First-principles data

transition-state theory on optB88-vdW//r2SCAN+rVV10 gives the reaction O-H* + Ru(tmm)(CO)3 → O-Ru(CO)3(tmm·H)* (Ru(tmm)(CO)3 = tricarbonyl(trimethylenemethane)ruthenium) at a full inhibitor layer of butylphosphonic acid (bound by BuPO3H2 + OH* → PC4H10O3* + H2O; 3.3 per nm²), less one molecule per cell, on amorphous HfO₂ surface bearing 6.7 OH groups per nm² (supercell area 1.19 nm², p_gas = 10 Pa) (remark: not checked against measurements; a product has no bond to the surface, and might desorb; from a constrained structure, not a true saddle; one patch of a glass that a learned potential made; the product can fall back, so it assumes a further step that takes 1 s; the true top may be higher; with estimated vibrations) a log10 of the net rate per site in s⁻¹ at 150 °C, for this reaction in the absence of competing ones of -6.6, a log10 of the net rate per site in s⁻¹ at 250 °C, for this reaction in the absence of competing ones of -8.1 and a log10 of the net rate per site in s⁻¹ at 350 °C, for this reaction in the absence of competing ones of -9.1.
LC-ωPBE-D3(BJ)/SMD//B3LYP-D4 with no outer waters and a literature proton hydration energy gives the aqueous ligand substitution [TiOCl₂(H₂O)₃] + H⁺ + Cl⁻ → [TiCl₃(OH)(H₂O)₂] + H₂O (remark: not checked against measurements, and ωB97M-V/SMD's mean absolute error on binding constants is 8.1 log units; a structure keeps a stray imaginary mode) a log K at 25 °C of 3.6.
harmonic transition-state theory on r2SCAN+rVV10//rev-vdW-DF2 predicts that H₂ dissociation (H₂* → 2 H*) on Ru(0001) with 3.9 preadsorbed C₂H₅ per nm² (surface cell area 1.02 nm²) (remark: the same calculation in rev-vdW-DF2 missed its lab check on clean surfaces' barriers) has a log₁₀(k_−1/s⁻¹), reverse step, per site with θ = 1 for each reacting adsorbate, T = 300 °C of 7.3 and a log₁₀ of the reaction probability per gas-surface collision at 300 °C, without blocking by the layer of 0.0.
transition-state theory on r2SCAN+rVV10 gives the reaction [C2H5O]* + Ru(tmm)(CO)3 → [C2H5O]Ru(tmm)(CO)2* + CO (Ru(tmm)(CO)3 = tricarbonyl(trimethylenemethane)ruthenium) at a full inhibitor layer of ethanol (bound by EtOH → C2H5O* + ½ H2; 6.7 per nm²) on bare W(110) surface (supercell area 1.48 nm², p_gas = 10 Pa) (remark: not checked against measurements; from a constrained structure, not a true saddle; the final products' energy is unknown; with estimated vibrations) a log10 of the net rate per site in s⁻¹ at 150 °C, for this reaction in the absence of competing ones of -61.7, a log10 of the net rate per site in s⁻¹ at 250 °C, for this reaction in the absence of competing ones of -50.7 and a log10 of the net rate per site in s⁻¹ at 350 °C, for this reaction in the absence of competing ones of -43.1.